trigonal BaScIO6 (space group P312)
functional: DFT (r2SCAN)
electron effective mass in the ab plane: 0.66 mₑ
me*[001]: 0.90 mₑ